Relaxed structures from a DFT study of a free-standing 1.73 nm thick (111) film of AuAl2 (Fm-3m); 15 atomic layers, both faces Al-terminated and cut 0.87 Å above the next Au layer

They can include metastable forms, forms that only their symmetry keeps from distorting, and reference structures, such as a clean host or a free molecule. Many lattices were held, and may come from another functional.

A film (10 Al and 5 Au atoms), relaxed in PBEsol:
15
Lattice="4.2457 0 0 2.1228 3.6769 0 0 0 30.6" pbc="T T F"
Al 0 0 7.602
Au 4.246 2.451 8.329
Al 2.123 1.226 9.213
Al 4.246 2.451 10.934
Au 2.123 1.226 11.84
Al 0 0 12.674
Al 2.123 1.226 14.435
Au 0 0 15.3
Al 4.246 2.451 16.165
Al 0 0 17.926
Au 4.246 2.451 18.76
Al 2.123 1.226 19.666
Al 4.246 2.451 21.387
Au 2.123 1.226 22.271
Al 0 0 22.998

A film (10 Al and 5 Au atoms), relaxed in r2SCAN:
15
Lattice="4.2457 0 0 2.1228 3.6769 0 0 0 30.6" pbc="T T F"
Al 0 0 7.659
Au 4.246 2.451 8.358
Al 2.123 1.226 9.206
Al 4.246 2.451 10.953
Au 2.123 1.226 11.842
Al 0 0 12.684
Al 2.123 1.226 14.442
Au 0 0 15.3
Al 4.246 2.451 16.158
Al 0 0 17.916
Au 4.246 2.451 18.758
Al 2.123 1.226 19.647
Al 4.246 2.451 21.394
Au 2.123 1.226 22.242
Al 0 0 22.941
